Simulation summary

[r²SCAN+rVV10, without spin-orbit coupling, at 300 K] Mg4HgAl2Te8 in I-4m2: electron density-of-states effective mass = 0.16 m_e, hole DOS mass = 6.10 m_e